r²SCAN gives MgTi2Pd4Zn [R-3m] a mean Bader atomic volume of magnesium of 5.3 Å^3, a mean Bader atomic volume of titanium of 10.0 Å^3, a mean Bader atomic volume of palladium of 20.9 Å^3 and a mean Bader atomic volume of zinc of 12.4 Å^3.